Q: What does DFT-PBE give for In2GaPAs2 in Cm, No. 8 (biaxial ε∥ = +2%, (001) plane) (remark: doubtful: the gap is so narrow that the bands may be crossed or inverted)?
A: The calculated band gap is 0.06 eV.

Task: estimate the DFT-PBE result for CuPt-ordered InGaAs2 in R3m.
Answer: atomic volume 27.0 Å3/atom

Q: What does LAK give for HfZrB2 in P4/mmm, No. 123?
A: The heat of formation is -0.38 eV per atom.

Task: estimate the PET-OMat-S (machine-learned potential) result for GaIn4N5 in R3m, No. 160.
Answer: atomic volume 15.2 Å3/atom

Task: estimate the DFT-PBE result for Fe2Au3 in I4/mmm, No. 139.
Answer: net magnetic moment μ 1.19 μ_B/atom

Task: estimate the DFT-PBEsol result for HfCo3C2 in P6/mmm, No. 191 (lattice fixed to that of HfCo3B2).
Answer: calculated band gap 0.00 eV

Task: estimate the PET-OMAD-S (machine-learned potential) result for Ga5P4Sb in I-4m2, No. 119.
Answer: atomic volume 21.6 Å3/atom

Q: What does DFT-PBE give for TiSi3O8 in P-3m1, No. 164 (P3m1 chemical order, 20% hetero-pairs) (remark: doubtful: it includes the strain energy of another functional's geometry)?
A: The energy difference ΔE with respect to the P3m1 arrangement having 50% dissimilar-atom pairs is 16.75 meV per atom.

Task: estimate the DFT-PBEsol result for chalcopyrite MgSiN2 in I-42d, No. 122.
Answer: ΔE (vs. Pna21 phase) 28.56 meV per atom

Task: estimate the GFN1-xTB (tight binding) result for a 2D sheet of PtS2.
Answer: calculated band gap 1.50 eV

Task: estimate the rev-vdW-DF2 result for CuSn2ZnO4 in P4mm, No. 99.
Answer: density of electronic states g(E) within roughly 0.2 eV on either side of the Fermi level 0.205 states/eV per atom

Task: estimate the DFT-PBEsol result for Li2La2GaSi2 in Cmc21, No. 36.
Answer: heat of formation -0.59 eV per atom

Q: What does PET-OMat-S (machine-learned potential) give for AuLi5Cl6 in R3, No. 146 (+1.2% [0001] uniaxial strain)?
A: The atomic volume is 22.0 Å3/atom.

Task: estimate the PET-OMAD-S (machine-learned potential) result for In3AsSb2 in P3m1, No. 156.
Answer: atomic volume 32.4 Å3/atom

Task: estimate the DFT-r2SCAN result for TaNb2C3 in I4/mmm, No. 139.
Answer: atomic volume 11.2 Å3/atom

Task: estimate the GFN1-xTB (tight binding) result for GeSi3C4 in P3m1, No. 156 (-0.75% [0001] uniaxial strain).
Answer: me* 0.61 m₀